Relaxed structures from a DFT study of these cases:
- an N vacancy with added 2 H near the interface of Si3N4 on the polar faces of GaN
- an N vacancy near the interface of Si3N4 on the polar faces of GaN

They can include metastable forms and reference structures, such as a clean host or a free molecule. Learned potentials proposed many of the starting structures, and made any amorphous part.

A periodic cell (Ga75H23N145Si50, charge +3), relaxed in r2SCAN:
293
Lattice="11.4786 0 0 -0.4415 11.4701 0 -0.2932 -0.2245 23.9293" pbc="T T T"
H 7.186 10.397 0.008
N 10.078 1.244 0.402
N 0.064 6.596 0.534
N 6.676 2.081 0.618
N 1.699 0.467 0.744
N 0.806 3.479 0.689
N 9.192 4.423 0.672
N 6.21 5.08 0.819
N 3.095 5.768 0.802
N 2.169 8.848 0.812
N 10.545 9.664 0.753
N 4.282 11.062 0.79
N 4.051 2.679 0.949
N 8.329 7.426 0.911
N 5.269 8.112 0.885
N 7.378 10.488 0.995
Ga 8.687 2.538 1.161
Ga 0.376 1.657 1.321
Ga 2.629 3.948 1.341
Ga 10.164 7.866 1.337
Ga 0.849 10.214 1.346
Ga 9.216 10.978 1.309
Ga 11.009 4.822 1.37
Ga 1.746 7.059 1.391
Ga 6.449 0.296 1.473
Ga 3.367 0.909 1.458
Ga 7.93 5.646 1.496
Ga 4.835 6.326 1.451
Ga 3.901 9.333 1.521
Ga 7.007 8.673 1.551
Ga 5.73 3.4 1.729
N 8.727 2.505 3.166
N 0.339 1.742 3.288
N 2.582 4.01 3.295
N 10.978 4.813 3.284
N 1.712 7.074 3.32
N 10.125 7.857 3.289
N 0.818 10.136 3.315
N 9.208 10.943 3.274
N 6.514 0.245 3.387
N 3.452 0.956 3.403
N 7.892 5.587 3.396
N 4.801 6.327 3.371
N 6.997 8.635 3.448
N 3.903 9.375 3.419
N 5.685 3.313 3.559
Ga 1.663 0.453 3.994
Ga 10.071 1.248 3.953
Ga 7.025 1.996 4.049
Ga 0.814 3.506 3.963
Ga 9.212 4.268 3.954
Ga 3.02 5.789 4
Ga -0.055 6.59 3.996
Ga 8.37 7.377 4.028
Ga 2.112 8.872 4.02
Ga 10.536 9.662 3.964
Ga 7.447 10.448 4.009
Ga 3.868 2.738 4.051
Ga 6.133 5.114 4.11
Ga 5.226 8.11 4.072
Ga 4.322 11.174 4.073
N 1.675 0.464 5.948
N 10.078 1.242 5.912
N 0.813 3.516 5.911
N 9.21 4.274 5.898
N 3.018 5.805 5.936
N -0.07 6.586 5.93
N 10.523 9.662 5.914
N 7.44 10.431 5.945
N 7.007 1.993 5.97
N 3.887 2.755 5.979
N 6.116 5.068 6.009
N 8.344 7.364 5.953
N 5.22 8.107 5.988
N 2.117 8.88 5.953
N 4.335 11.173 5.998
Ga 6.549 0.21 6.628
Ga 3.431 0.974 6.632
Ga 0.367 1.742 6.609
Ga 8.768 2.504 6.604
Ga 5.662 3.261 6.609
Ga 2.563 4.029 6.615
Ga 10.978 4.791 6.573
Ga 7.902 5.572 6.578
Ga 4.771 6.323 6.63
Ga 1.701 7.091 6.59
Ga 10.106 7.892 6.597
Ga 7.001 8.639 6.586
Ga 3.881 9.382 6.616
Ga 0.798 10.159 6.624
Ga 9.209 10.926 6.599
N 8.753 2.507 8.541
N 5.656 3.247 8.548
N 10.983 4.798 8.52
N 7.882 5.576 8.502
N 1.706 7.096 8.522
N 10.105 7.914 8.539
N 6.991 8.638 8.518
N 3.879 9.368 8.546
N 6.535 0.201 8.571
N 3.434 0.977 8.575
N 0.376 1.737 8.576
N 2.564 4.028 8.557
N 4.775 6.303 8.558
N 0.808 10.158 8.584
N 9.205 10.921 8.555
Ga 9.202 4.31 9.134
Ga -0.064 6.607 9.136
Ga 8.332 7.367 9.126
Ga 5.227 8.101 9.145
Ga 10.079 1.235 9.198
Ga 6.985 1.987 9.195
Ga 3.885 2.759 9.221
Ga 0.816 3.521 9.236
Ga 6.125 5.029 9.155
Ga 2.997 5.811 9.2
Ga 2.122 8.866 9.222
Ga 7.438 10.407 9.193
Ga 4.303 11.151 9.185
Ga 1.693 0.453 9.281
Ga 10.536 9.689 9.279
N 8.337 7.386 11.039
N 10.054 1.25 11.134
N 9.186 4.346 11.052
N 6.133 4.994 11.103
N 2.99 5.81 11.139
N -0.07 6.64 11.054
N 5.239 8.065 11.076
N 4.262 11.103 11.117
N 6.981 1.964 11.163
N 3.881 2.765 11.174
N 0.808 3.533 11.228
N 2.133 8.837 11.177
N 7.418 10.404 11.157
N 1.705 0.438 11.263
N 10.542 9.748 11.31
Ga 6.461 0.159 11.72
Ga 8.764 2.571 11.699
Ga 10.945 4.875 11.652
Ga 7.862 5.63 11.715
Ga 4.786 6.268 11.674
Ga 10.085 7.904 11.735
Ga 6.994 8.598 11.705
Ga 3.917 9.291 11.747
Ga 5.657 3.226 11.758
Ga 1.662 7.056 11.816
Ga 3.475 0.972 11.867
Ga 0.338 1.719 11.852
Ga 2.579 4.059 11.899
Ga 9.117 11.006 11.861
Ga 0.914 10.112 11.995
H 0.204 1.534 13.393
H 3.759 1.127 13.453
N 6.075 -0.021 13.559
N 8.928 2.952 13.554
N 10.772 5.202 13.586
N 8.062 5.778 13.635
N 4.994 6.12 13.571
N 9.994 7.822 13.638
N 6.98 8.294 13.601
N 1.397 7.116 13.748
N 4.046 8.685 13.747
N 2.908 4.289 13.787
N 9.008 -0.01 13.928
N 5.55 3.144 13.875
H -0.041 4.533 13.997
N 1.556 9.811 13.96
H 6.518 3.411 14.094
Si 9.129 4.573 14.086
Si 8.396 7.416 14.147
H 4.252 9.628 14.112
Si 5.486 7.619 14.177
Si 4.516 4.676 14.29
Si -0.226 6.829 14.266
H 0.389 2.674 14.437
Si 2.372 8.333 14.478
H 9.302 10.954 14.469
Si 5.604 1.33 14.568
Si 6.948 11.161 14.614
Si 8.814 1.708 14.703
N 0.504 3.401 15.153
Si 2.116 3.905 15.238
Si 0.866 10.578 15.248
N 7.239 1.365 15.28
N 1.484 0.786 15.526
N 10.642 10.62 15.685
N 3.265 2.698 15.815
N 9.177 4.329 15.761
N 10.067 1.825 15.91
N 5.681 7.629 15.896
N 8.469 7.833 15.867
N 6.581 10.159 15.933
N 4.661 0.519 15.968
N 4.662 4.833 16.031
N -0.38 6.763 16.028
Si 10.575 3.449 16.188
N 2.79 8.024 16.182
Si -0.145 0.787 16.267
Si 2.972 1.136 16.303
H 9.017 5.127 16.361
Si 7.032 8.558 16.426
N 1.955 5.179 16.467
Si 4.489 3.309 16.765
Si 9.81 7.561 16.904
Si 4.365 7.926 16.884
N 1.283 10.024 16.899
Si 5.26 10.848 16.901
Si 3.463 5.385 17.194
Si 0.495 5.733 17.174
Si -0.369 10.186 17.297
H 6.622 2.52 17.477
N 4.242 9.573 17.533
N 11.069 4.181 17.635
Si 2.502 9.166 17.613
N 5.654 2.585 17.792
H 6.865 6.021 17.861
N 10.32 8.895 17.949
N -0.143 0.315 18.006
N 2.568 1.296 17.981
N 9.425 6.422 18.122
N 4.078 6.676 18.092
N 7.078 8.716 18.148
N 6.858 0.06 18.172
N 3.609 3.918 18.228
H 1.856 0.636 18.278
N 0.646 6.748 18.603
Si 7.962 5.969 18.841
Si 7.396 10.285 18.862
Si 2.647 2.641 19.013
N 9.632 2.198 19.11
Si 10.062 3.875 19.067
Si 6.065 1.01 19.337
H 8.632 2.192 19.302
Si 5.076 3.383 19.32
Si 10.332 0.66 19.388
N 8.388 4.434 19.444
Si 10.607 6.506 19.387
N 2.14 8.884 19.374
N 8.978 10.631 19.487
Si 10.157 9.286 19.643
Si 6.518 8.093 19.718
Si 4.301 6.274 19.799
N 5.527 4.888 20.007
Si 1.645 7.283 19.951
N 4.961 -0.093 20.069
N 3.927 2.416 20.138
N 6.539 2.44 20.127
N 1.342 3.003 20.079
N 10.976 4.968 20.083
N 2.609 5.847 20.277
N 7.537 6.872 20.28
N 9.969 7.771 20.348
N 4.909 7.876 20.287
N 6.628 9.726 20.312
Si 7.1 4.019 20.511
Si 1.162 4.658 20.611
N 0.022 9.93 20.579
Si 1.751 10.134 20.649
N 2.19 0.443 20.807
Si 4.764 9.647 20.848
Si 3.855 0.914 20.915
N 10.892 0.863 21.126
H -0.393 10.7 21.124
Si 0.976 1.648 21.219
Si 8.747 7.376 21.474
N 0.77 7.33 21.597
H 0.227 8.194 21.579
H 4.386 3.533 21.707
N 3.137 9.825 21.744
Si 7.26 10.031 21.912
N 8.274 0.266 22.097
N 7.388 4.318 22.199
N 0.828 4.743 22.329
N 8.257 8.743 22.332
H 7.456 0.785 22.422
Si 9.711 1.235 22.446
N 9.592 6.019 22.366
N 5.546 9.997 22.441
N 4.367 0.908 22.543
N 9.989 3.02 22.458
H 5.537 6.179 22.544
Si -0.118 6.185 22.644
N 4.739 3.645 22.651
Si 8.982 4.421 22.825
Si 0.267 3.208 22.876
Si 5.908 4.816 22.981
Si 4.087 10.718 22.98
Si 4.819 2.183 23.511
H 2.794 5.535 23.708
H 1.951 8.623 23.72
H 10.159 9.415 23.661
H 7.982 7.358 23.828
H 5.015 7.964 23.796

A periodic cell (Ga75H23N145Si50, charge +1), relaxed in r2SCAN:
293
Lattice="11.4786 0 0 -0.4415 11.4701 0 -0.2932 -0.2245 23.9293" pbc="T T T"
H 7.282 10.477 0.005
N 10.113 1.239 0.386
N 0.075 6.578 0.519
N 6.719 2.059 0.613
N 9.216 4.421 0.642
N 0.904 3.474 0.729
N 1.743 0.466 0.761
N 6.227 5.079 0.825
N 3.132 5.761 0.822
N 2.194 8.833 0.816
N 10.575 9.657 0.751
N 4.304 11.043 0.813
N 8.354 7.425 0.908
N 5.296 8.113 0.901
Ga 8.732 2.526 1.049
N 4.142 2.678 0.992
N 7.419 10.49 1.004
Ga 0.388 1.657 1.271
Ga 11.039 4.782 1.293
Ga 10.19 7.85 1.317
Ga 0.88 10.212 1.338
Ga 9.256 10.999 1.3
Ga 2.715 3.936 1.402
Ga 1.758 7.039 1.373
Ga 6.483 0.289 1.463
Ga 3.412 0.911 1.46
Ga 7.968 5.636 1.469
Ga 4.873 6.326 1.461
Ga 7.042 8.678 1.533
Ga 3.924 9.322 1.533
Ga 5.81 3.385 1.729
N 8.757 2.495 3.142
N 11.012 4.796 3.245
N 0.37 1.734 3.274
N 2.633 4.006 3.342
N 1.739 7.063 3.314
N 10.155 7.849 3.281
N 0.848 10.129 3.316
N 9.241 10.935 3.277
N 6.542 0.236 3.388
N 3.485 0.953 3.414
N 7.922 5.581 3.384
N 4.831 6.324 3.385
N 7.026 8.632 3.441
N 3.927 9.365 3.433
N 5.731 3.308 3.567
Ga 10.098 1.251 3.93
Ga 0.842 3.497 3.944
Ga 9.245 4.251 3.919
Ga 1.688 0.453 3.979
Ga 7.072 1.988 4.038
Ga 3.052 5.791 4.01
Ga -0.032 6.566 3.971
Ga 8.398 7.368 4.011
Ga 2.133 8.86 4.016
Ga 10.563 9.653 3.954
Ga 7.479 10.443 3.999
Ga 3.919 2.729 4.061
Ga 6.17 5.108 4.105
Ga 5.26 8.106 4.071
Ga 4.351 11.168 4.071
N 1.7 0.456 5.945
N 10.104 1.233 5.905
N 0.839 3.508 5.905
N 9.236 4.265 5.883
N 3.043 5.801 5.947
N -0.047 6.573 5.919
N 8.367 7.356 5.946
N 10.547 9.652 5.91
N 7.464 10.421 5.943
N 7.034 1.982 5.97
N 3.918 2.746 5.991
N 6.141 5.061 6.01
N 5.246 8.099 5.991
N 2.139 8.869 5.954
N 4.359 11.163 6.001
Ga 6.574 0.202 6.625
Ga 3.455 0.965 6.632
Ga 0.39 1.734 6.601
Ga 8.795 2.497 6.595
Ga 5.693 3.253 6.609
Ga 2.587 4.02 6.613
Ga 11.001 4.779 6.562
Ga 7.929 5.56 6.57
Ga 4.797 6.314 6.632
Ga 1.72 7.081 6.591
Ga 10.13 7.88 6.586
Ga 7.026 8.631 6.583
Ga 3.904 9.372 6.615
Ga 0.82 10.152 6.617
Ga 9.233 10.919 6.591
N 8.773 2.497 8.537
N 5.677 3.238 8.55
N 11.004 4.786 8.514
N 7.9 5.565 8.498
N 1.724 7.085 8.525
N 10.122 7.903 8.532
N 7.005 8.628 8.518
N 3.897 9.356 8.546
N 6.554 0.192 8.571
N 3.453 0.967 8.577
N 0.395 1.728 8.574
N 2.584 4.017 8.559
N 4.793 6.29 8.562
N 0.825 10.148 8.58
N 9.223 10.91 8.551
Ga 9.222 4.3 9.131
Ga -0.048 6.595 9.134
Ga 8.348 7.357 9.12
Ga 10.097 1.224 9.196
Ga 7.003 1.978 9.198
Ga 3.905 2.75 9.229
Ga 0.838 3.51 9.241
Ga 6.142 5.018 9.165
Ga 3.016 5.798 9.212
Ga 5.241 8.086 9.152
Ga 2.138 8.857 9.223
Ga 7.455 10.398 9.197
Ga 4.322 11.139 9.188
Ga 1.711 0.442 9.28
Ga 10.553 9.68 9.279
N 9.203 4.336 11.048
N -0.061 6.629 11.05
N 8.344 7.377 11.031
N 10.065 1.237 11.133
N 6.144 4.981 11.111
N 5.241 8.042 11.081
N 4.275 11.089 11.118
N 6.993 1.957 11.161
N 3.898 2.754 11.178
N 0.828 3.521 11.235
N 3.002 5.795 11.152
N 2.143 8.829 11.174
N 7.427 10.392 11.16
N 1.716 0.425 11.254
N 10.552 9.74 11.308
Ga 6.472 0.153 11.73
Ga 8.775 2.56 11.699
Ga 10.963 4.863 11.658
Ga 7.874 5.621 11.714
Ga 4.796 6.243 11.714
Ga 10.091 7.895 11.73
Ga 6.994 8.584 11.707
Ga 5.669 3.214 11.79
Ga 1.671 7.048 11.818
Ga 3.927 9.278 11.759
Ga 3.484 0.96 11.871
Ga 0.352 1.705 11.853
Ga 2.602 4.045 11.938
Ga 9.123 10.996 11.876
Ga 0.926 10.102 12.009
H 0.218 1.503 13.39
H 3.727 1.111 13.45
N 8.932 2.943 13.548
N 6.082 -0.009 13.561
N 10.786 5.193 13.584
N 8.073 5.769 13.627
N 4.998 6.083 13.611
N 9.983 7.815 13.624
N 6.964 8.271 13.591
N 1.389 7.127 13.735
N 4.044 8.671 13.742
N 2.941 4.248 13.816
N 9.005 -0.015 13.934
N 5.565 3.123 13.881
H -0.024 4.53 14.01
N 1.561 9.82 13.953
H 6.536 3.37 14.109
Si 9.139 4.565 14.08
Si 8.385 7.413 14.143
H 4.254 9.607 14.126
Si 5.475 7.596 14.195
Si -0.23 6.832 14.26
Si 4.543 4.633 14.376
H 0.43 2.649 14.453
Si 2.367 8.335 14.484
H 9.307 10.96 14.483
Si 5.58 1.319 14.598
Si 6.941 11.165 14.632
Si 8.816 1.707 14.711
N 0.533 3.389 15.152
N 7.24 1.365 15.295
Si 2.158 3.881 15.283
Si 0.889 10.598 15.251
N 1.511 0.802 15.546
N 9.187 4.317 15.746
N 10.659 10.634 15.655
N 8.444 7.853 15.847
N 4.634 0.448 15.93
N 10.08 1.825 15.9
N 3.34 2.716 15.891
N 5.662 7.637 15.905
N 6.566 10.167 15.943
N -0.402 6.78 16.006
N 4.688 4.806 16.113
Si 10.597 3.448 16.174
N 2.778 8.04 16.172
Si -0.126 0.79 16.274
Si 3.001 1.158 16.342
H 9.031 5.11 16.355
N 1.934 5.237 16.403
Si 7.008 8.571 16.437
Si 9.785 7.576 16.877
Si 4.342 7.912 16.903
N 1.271 10.017 16.892
Si 5.238 10.848 16.936
Si 4.51 3.323 17.018
H 6.381 2.034 17.125
Si 0.482 5.743 17.149
Si 3.418 5.365 17.223
Si -0.384 10.18 17.278
N 11.052 4.203 17.614
Si 2.485 9.166 17.623
N 4.222 9.559 17.554
N 5.657 2.346 17.777
H 6.776 6.035 17.809
N 10.286 8.897 17.919
N -0.167 0.294 17.989
N 2.602 1.309 18.02
N 9.373 6.425 18.064
N 4.03 6.68 18.102
N 7.032 8.736 18.148
N 6.786 0.095 18.209
N 3.462 3.976 18.237
H 1.954 0.614 18.367
H 8.718 2.141 18.458
N 0.588 6.744 18.587
Si 7.897 5.99 18.76
Si 7.314 10.323 18.879
N 9.579 2.187 19
Si 2.667 2.704 19.022
Si 10.004 3.869 19.036
Si 5.879 1.257 19.203
Si 10.274 0.667 19.348
N 8.31 4.427 19.313
Si 10.538 6.503 19.348
N 2.067 8.883 19.37
N 8.921 10.636 19.442
Si 10.075 9.285 19.614
Si 6.445 8.09 19.705
Si 4.224 6.252 19.822
Si 1.575 7.284 19.947
N 4.894 -0.043 20.033
N 1.268 3.013 20.02
N 10.882 4.967 20.058
N 5.357 4.904 20.225
N 7.476 6.852 20.217
N 3.763 2.35 20.279
N 2.523 5.859 20.273
N 9.885 7.761 20.303
N 4.839 7.89 20.275
N 6.571 9.716 20.313
N 6.407 2.478 20.42
Si 7.102 4.075 20.453
Si 1.072 4.655 20.563
N -0.078 9.912 20.577
Si 1.653 10.115 20.646
N 2.07 0.394 20.812
Si 4.919 3.365 20.845
Si 4.718 9.691 20.802
Si 3.734 0.799 20.957
N 10.819 0.905 21.044
H -0.478 10.72 21.076
Si 0.888 1.659 21.162
Si 8.686 7.326 21.449
N 0.686 7.331 21.573
H 0.107 8.17 21.55
N 3.078 9.857 21.724
Si 7.196 9.976 21.921
H 7.424 0.767 21.99
N 8.24 0.16 22.117
N 7.317 4.579 22.139
Si 9.597 1.282 22.344
N 9.486 2.923 22.257
N 0.78 4.745 22.282
N 9.565 6.012 22.35
N 8.173 8.668 22.333
N 5.485 9.952 22.437
N 4.306 0.874 22.585
N 4.85 3.556 22.561
Si -0.167 6.15 22.617
H 5.249 6.184 22.675
Si 8.905 4.387 22.757
Si 1.07 3.189 22.955
H 2.545 3.172 23.041
Si 5.857 4.87 22.976
Si 4.058 10.688 22.989
Si 4.857 2.151 23.508
H 2.837 5.517 23.727
H 1.975 8.614 23.723
H 10.204 9.421 23.659
H 8.009 7.369 23.822
H 5.033 7.967 23.81

A periodic cell (Ga75H23N145Si50, charge +1), relaxed in r2SCAN:
293
Lattice="11.4786 0 0 -0.4415 11.4701 0 -0.2932 -0.2245 23.9293" pbc="T T T"
H 7.285 10.323 0.015
N 10.158 1.216 0.401
N 0.071 6.6 0.535
N 0.798 3.48 0.682
N 9.214 4.416 0.682
N 1.752 0.46 0.759
N 7.033 1.981 0.795
N 6.206 5.023 0.779
N 3.09 5.767 0.802
N 2.209 8.854 0.806
N 10.583 9.641 0.757
N 4.337 11.089 0.802
N 3.987 2.733 0.92
N 8.345 7.38 0.919
N 5.291 8.085 0.886
N 7.44 10.413 1.007
Ga 8.781 2.496 1.241
Ga 0.414 1.644 1.304
Ga 10.173 7.847 1.335
Ga 0.884 10.211 1.342
Ga 9.257 10.968 1.303
Ga 2.579 3.981 1.406
Ga 11.008 4.823 1.365
Ga 4.856 6.28 1.429
Ga 1.759 7.073 1.378
Ga 6.564 0.289 1.454
Ga 3.426 0.907 1.455
Ga 5.81 3.213 1.483
Ga 7.923 5.592 1.484
Ga 3.951 9.346 1.501
Ga 7.034 8.629 1.555
N 0.387 1.731 3.291
N 8.83 2.505 3.26
N 2.593 4.014 3.335
N 11.011 4.814 3.29
N 1.736 7.077 3.315
N 10.146 7.846 3.294
N 0.851 10.13 3.318
N 9.249 10.934 3.281
N 6.562 0.205 3.401
N 3.499 0.954 3.398
N 5.708 3.277 3.41
N 7.914 5.562 3.392
N 4.821 6.309 3.356
N 3.936 9.365 3.41
N 7.026 8.611 3.456
Ga 1.708 0.452 3.981
Ga 10.124 1.234 3.979
Ga 7.057 1.994 3.984
Ga 3.933 2.742 4.012
Ga 0.83 3.495 3.976
Ga 9.25 4.264 3.974
Ga 6.143 5.046 4.04
Ga 3.045 5.794 3.998
Ga -0.027 6.585 3.992
Ga 8.389 7.349 4.022
Ga 2.148 8.87 4.01
Ga 10.566 9.652 3.96
Ga 7.484 10.43 4.006
Ga 5.253 8.088 4.057
Ga 4.373 11.165 4.058
N 1.707 0.457 5.946
N 10.116 1.224 5.94
N 7.031 1.988 5.939
N 0.835 3.507 5.926
N 9.241 4.276 5.921
N 3.041 5.801 5.937
N -0.042 6.578 5.934
N 2.146 8.872 5.949
N 10.553 9.649 5.916
N 3.919 2.751 5.957
N 6.135 5.045 5.965
N 8.367 7.35 5.954
N 5.244 8.093 5.981
N 7.474 10.415 5.952
N 4.362 11.162 5.993
Ga 6.58 0.208 6.605
Ga 3.465 0.97 6.616
Ga 0.399 1.73 6.619
Ga 8.789 2.493 6.588
Ga 5.692 3.248 6.591
Ga 2.593 4.019 6.603
Ga 11.004 4.786 6.583
Ga 7.911 5.557 6.565
Ga 4.802 6.303 6.61
Ga 1.727 7.086 6.59
Ga 10.129 7.88 6.593
Ga 7.023 8.627 6.579
Ga 3.91 9.372 6.608
Ga 0.827 10.152 6.616
Ga 9.237 10.911 6.605
N 8.772 2.498 8.535
N 5.677 3.239 8.537
N 11.006 4.791 8.53
N 7.893 5.567 8.496
N 4.796 6.29 8.546
N 1.727 7.089 8.525
N 10.122 7.906 8.539
N 7.005 8.629 8.516
N 3.901 9.358 8.542
N 6.558 0.195 8.559
N 3.457 0.971 8.566
N 0.4 1.73 8.586
N 2.587 4.02 8.552
N 0.828 10.15 8.581
N 9.226 10.91 8.562
Ga 9.218 4.302 9.127
Ga -0.045 6.602 9.137
Ga 8.346 7.357 9.119
Ga 5.242 8.085 9.143
Ga 10.097 1.228 9.196
Ga 7.003 1.981 9.19
Ga 3.908 2.752 9.219
Ga 0.842 3.515 9.243
Ga 6.139 5.018 9.159
Ga 3.02 5.801 9.203
Ga 2.143 8.861 9.221
Ga 7.453 10.399 9.19
Ga 4.327 11.143 9.175
Ga 1.718 0.445 9.279
Ga 10.556 9.682 9.282
N 9.201 4.342 11.047
N 8.345 7.381 11.031
N 10.065 1.244 11.134
N 6.143 4.986 11.107
N 3.004 5.801 11.145
N -0.059 6.637 11.053
N 5.243 8.047 11.075
N 4.277 11.095 11.108
N 6.993 1.962 11.157
N 3.898 2.759 11.171
N 0.829 3.528 11.236
N 2.145 8.835 11.174
N 7.428 10.396 11.156
N 1.72 0.43 11.257
N 10.555 9.745 11.311
Ga 6.473 0.157 11.722
Ga 8.775 2.567 11.698
Ga 10.962 4.87 11.654
Ga 7.873 5.626 11.712
Ga 4.797 6.249 11.708
Ga 10.09 7.901 11.73
Ga 6.995 8.589 11.703
Ga 5.669 3.22 11.782
Ga 1.674 7.053 11.816
Ga 3.93 9.284 11.751
Ga 3.49 0.966 11.863
Ga 0.354 1.711 11.851
Ga 2.603 4.051 11.928
Ga 9.124 11.002 11.869
Ga 0.928 10.108 12.007
H 3.751 1.123 13.445
H 0.217 1.509 13.389
N 8.93 2.953 13.55
N 6.081 -0.01 13.553
N 10.784 5.204 13.583
N 8.071 5.778 13.627
N 5 6.094 13.605
N 9.983 7.825 13.627
N 6.965 8.281 13.592
N 1.39 7.134 13.735
N 4.044 8.68 13.74
N 2.941 4.261 13.806
N 9.003 -0.007 13.934
N 5.563 3.131 13.874
H -0.025 4.54 14.005
N 1.556 9.826 13.957
H 6.534 3.375 14.104
Si 9.138 4.575 14.079
Si 8.385 7.421 14.145
H 4.254 9.617 14.12
Si 5.476 7.606 14.193
Si -0.23 6.841 14.259
H 0.43 2.656 14.446
Si 4.543 4.643 14.366
Si 2.367 8.344 14.481
H 9.303 10.967 14.481
Si 5.57 1.322 14.581
Si 6.938 11.169 14.625
Si 8.81 1.714 14.709
N 0.533 3.397 15.145
N 7.232 1.37 15.285
Si 2.157 3.895 15.27
Si 0.881 10.603 15.252
N 1.499 0.809 15.536
N 9.191 4.332 15.747
N 10.652 10.639 15.665
N 4.624 0.451 15.917
N 10.074 1.837 15.904
N 3.334 2.727 15.877
N 5.662 7.644 15.905
N 8.446 7.857 15.853
N 6.565 10.171 15.938
N -0.398 6.794 16.009
N 4.686 4.82 16.103
Si 10.6 3.459 16.167
N 2.776 8.052 16.172
Si -0.134 0.799 16.274
Si 2.992 1.168 16.323
H 9.035 5.126 16.354
N 1.937 5.254 16.389
Si 7.009 8.578 16.439
Si 9.79 7.588 16.883
Si 4.342 7.927 16.898
N 1.268 10.032 16.898
Si 5.236 10.858 16.924
Si 4.503 3.335 17.001
H 6.374 2.045 17.089
Si 0.492 5.76 17.145
Si 3.419 5.383 17.211
Si -0.386 10.192 17.287
N 4.223 9.57 17.549
N 11.069 4.211 17.607
Si 2.486 9.178 17.621
N 5.649 2.35 17.744
H 6.797 6.056 17.823
N 10.288 8.909 17.931
N -0.179 0.307 17.997
N 2.572 1.325 17.994
N 9.39 6.44 18.078
N 4.024 6.697 18.102
N 6.792 0.108 18.191
N 3.455 3.992 18.222
N 7.038 8.745 18.152
H 1.921 0.633 18.341
H 8.71 2.172 18.542
N 0.607 6.752 18.591
Si 7.914 6.009 18.777
Si 7.313 10.339 18.869
N 9.592 2.209 19.048
Si 2.657 2.714 18.994
Si 10.039 3.888 19.025
Si 5.867 1.268 19.174
N 8.346 4.442 19.311
Si 10.268 0.669 19.364
Si 10.559 6.511 19.358
N 2.072 8.894 19.373
N 8.917 10.643 19.459
Si 10.081 9.292 19.627
Si 6.461 8.114 19.721
Si 4.255 6.275 19.815
Si 1.595 7.292 19.949
N 4.89 -0.049 19.989
N 1.294 3.023 20.047
N 5.425 4.925 20.147
N 10.912 4.973 20.065
N 3.801 2.337 20.196
N 7.491 6.87 20.24
N 2.549 5.869 20.297
N 9.905 7.766 20.317
N 4.854 7.911 20.284
N 6.579 9.747 20.312
N 6.407 2.486 20.369
Si 7.126 4.05 20.414
Si 1.112 4.666 20.598
N -0.074 9.913 20.593
Si 1.658 10.127 20.648
N 2.047 0.415 20.77
Si 4.926 3.4 20.756
Si 4.726 9.729 20.805
Si 3.723 0.785 20.889
N 10.807 0.893 21.067
H -0.472 10.717 21.097
Si 0.887 1.673 21.166
Si 8.692 7.372 21.458
N 0.708 7.345 21.588
H 0.141 8.194 21.563
N 3.094 9.904 21.715
Si 7.209 10.058 21.908
N 7.387 4.373 22.142
N 8.251 0.258 22.152
N 0.765 4.745 22.315
N 8.191 8.739 22.312
Si 9.676 1.238 22.442
N 4.711 3.7 22.445
N 9.561 6.034 22.372
N 5.498 10.067 22.42
H 7.441 0.789 22.491
N 4.206 0.951 22.532
N 9.938 3.02 22.462
Si -0.157 6.191 22.639
H 5.55 6.207 22.604
H 2.418 2.749 22.657
Si 8.949 4.419 22.83
Si 0.215 3.196 22.855
Si 5.904 4.811 22.949
Si 4.068 10.806 22.983
Si 3.778 2.464 23.139
H 2.768 5.519 23.708
H 1.981 8.635 23.713
H 10.205 9.403 23.665
H 7.991 7.309 23.837
H 5.048 7.939 23.797
